Simulation summary

InGaZnO₄ in the amorphous phase, In atom (bonded to 6 O; 3.04 Å from the defect) at interstitial H (charge +1; as a hydroxyl; nearest metals Zn at 2.3 Å, Ga at 2.4 Å, Zn at 2.8 Å, In at 3.0 Å and Ga at 3.1 Å) / r2SCAN (remark: such values missed their lab check, which had only other elements; a learned potential made the glass; the structure isn't a minimum in HSE06; includes a lasting rearrangement of the glass) / indium-115 quadrupolar coupling C_Q: 99 MHz / electric-field-gradient (EFG) asymmetry η: 0.20
bare monoclinic WO3(001), ordered monolayer of the thiol C2H6S (R-SH → RS* + H*, R = ethyl, H* on a surface anion) / r2SCAN+rVV10 on rev-vdW-DF2 geometries (remark: this kind of calculation missed its lab check; at one density or more, protons moved, so the layer isn't quite the equation's product) / energetically most favourable coverage on a per-molecule basis, of 1.84 and 3.69: 3.69 molecules/nm²
intermediate in the aqueous cleavage of the Si-H bond of Si(SiH3)3-H (a cluster model of silicon) by water (helped by ethylenediamine), 3 further explicit waters, etchant at 1 mol/L, associative path; at this point: adduct / ωB97M-V/SMD//B3LYP-D4 / Si(central)–H(leaving) Wiberg index: 0.88 / IAO charge on the central Si atom: 0.41 e / net atomic charge of the leaving H from IAO population analysis: -0.16 e / Wiberg bond index of the newly formed Si–O bond: 0.40
the reaction CH2* → CH* + H* on Si-terminated ZrSi2(021) (axes c < a < b) / RPBE//rev-vdW-DF2 / intrinsic activation energy of the surface step, from the adsorbed reactant: 0.88 eV
H_i in a-In-Ga-Zn-O (In:Ga:Zn = 3:2:1), 174-atom supercell, sample 4 / HISS + transition-state theory with r2SCAN prefactors (remark: a learned potential made the glass; the activation energy is too high, to judge by measurements) / diffusion activation energy of the defect (charge state +1, 100–400 °C): 1.47 eV / Arrhenius pre-exponential of the diffusivity as log10(D_0 in cm²/s), q = +1, T = 100–400 °C: -0.7
a-InGaZnO (In:Ga:Zn = 4:1:1), Ga atom (bonded to 4 O; 3.63 Å from the defect) at an O vacancy (charge +2; the missing O was bonded to 3 In and 1 Zn; nearest metals In at 2.3 Å, In at 2.4 Å, In at 2.4 Å, Zn at 2.7 Å and Ga at 3.6 Å) / r2SCAN (remark: such values missed their lab check; a learned potential made the glass; includes a lasting rearrangement of the glass) / nuclear quadrupole coupling constant C_Q of ⁷¹Ga: -10.0 MHz / electric-field-gradient (EFG) asymmetry η: 0.57
the reaction Al(N(CH3)2)2F* → Al(N(CH3)2)F* + N(CH3)2* on Al/Ir-terminated IrAl(110) / rev-vdW-DF2 (remark: this method puts whole depositions too far uphill) / reaction energy with each species adsorbed separately: 0.15 eV
Ru(acac)3 adsorbed on 4H-SiC(0001), with one OH on each top Si atom, coverage 0.56 per nm², intact / HSE06-D3//r2SCAN+rVV10 (remark: not checked against measurements; an idealized termination) / adsorption energy, negative when adsorption is favourable: -0.73 eV
dissociation of adsorbed C₂H₅ into CH₃CH* and H* on Al-terminated Al₃Ta(110) / harmonic transition-state theory on r2SCAN+rVV10//rev-vdW-DF2 (remark: the same calculation in rev-vdW-DF2 missed its lab check on barriers) / base-10 logarithm of the forward reaction rate constant in s⁻¹ at 200 °C: -2.6 / base-10 logarithm of the forward reaction rate constant in s⁻¹ at 300 °C: -0.1 / base-10 logarithm of the forward reaction rate constant in s⁻¹ at 400 °C: 1.8 / log10 k_b (s⁻¹ per site, unit coverages) at 300 °C: 5.3
sp²-bonded a-BN with one extra Zn atom, E_F − E_VBM = E_g/2 / r2SCAN (remark: not checked against measurements; the glass is a bond-switching model; no lower charge was tried) / thermodynamically stable charge state: 0.00 e
gas-phase reaction Ni(EtCp)2 → Ni(EtCp) + EtCp / RPBE//PBE0-D3(BJ) (remark: not checked against measurements) / enthalpy of reaction at 298 K: 282.4 kJ/mol
CHF3 adsorbed on bare α-quartz SiO2(0001), closed by siloxane bridges, coverage 0.70 per nm², intact / r2SCAN+rVV10 / Bader net charge on the adsorbed molecule or its fragments: -0.01 e / adsorption-induced vacuum level shift: 0.35 eV
W (110), bare, HfCl4 adsorbed on a full inhibitor layer of butyl(dimethylamino)dimethylsilane (bound by SiMe2(nBu)(NMe2) → SiC8H20N* + ½ H2; 2.0 per nm²), 1.48 nm² surface unit cell, gas-phase pressure of 10 Pa / transition-state theory on r2SCAN+rVV10 (remark: not checked against measurements; with estimated vibrations) / log10 of the equilibrium fractional coverage by the intact molecule at 250 °C, ignoring reactions: -9.4
amorphous In-Ga mixed oxide with a molar In-to-Ga ratio of 1:5, Ga atom (neighbours O at 1.90, 1.92 and 1.92 Å; nearest metal Ga at 3.11 Å; 1.74 Å from the defect) with the most spin in its sphere at an O vacancy (charge +1; the missing O was bonded to 3 Ga; nearest metals Ga at 1.7 Å, Ga at 2.7 Å, Ga at 2.7 Å, Ga at 3.2 Å and Ga at 3.3 Å) / HSE06 on r2SCAN geometries (remark: not checked against measurements; a learned potential made the glass; this method's Ga and In couplings were 30 to 70% too small in two measured radicals; the isotropic part lacks core polarization; this form is never the stable one in HSE06) / A_iso(⁶⁹Ga): 4160 MHz / smallest-magnitude principal component of the ⁶⁹Ga HFC tensor: 4087 MHz / gallium-69 principal hyperfine parameter A of intermediate magnitude: 4089 MHz / ⁶⁹Ga hyperfine tensor eigenvalue of greatest magnitude: 4304 MHz
cubic Si (silicon) (Fd3̄m), [111] compression with full transverse and shear relaxation / r2SCAN / lateral strain normal to both the load axis and [11̄0] at 12% axial compression: 2.5 % / lateral strain normal to both the load axis and [11̄0] at 14% axial compression: 2.9 % / lateral strain normal to both the load axis and [11̄0] at 16% axial compression: 3.4 % / lateral strain normal to both the load axis and [11̄0] at 18% axial compression: 3.8 % / lateral strain normal to both the load axis and [11̄0] at 19.4% axial compression: 4.2 % / lateral strain normal to both the load axis and [11̄0] at 20% axial compression: 4.4 %
a shorted capacitor of tetragonal (P4mm) PbTiO3 (001) between Ni-ended NiAl(001) electrodes, 17 cation planes thick, ending in PbO, CsCl-type NiAl strained to fit the film, abrupt single-domain model / RPBE on r2SCAN+rVV10 geometries (remark: the same calculation in HSE06 missed its lab check) / n-type Schottky barrier with polarisation pointing away from the interface: 0.97 eV / Schottky barrier for electrons Φ_Bn (P toward the contact): 0.32 eV / hole barrier height for polarization directed away from the interface: 0.79 eV / hole barrier Φ_h at the interface with positive bound polarization charge: 1.44 eV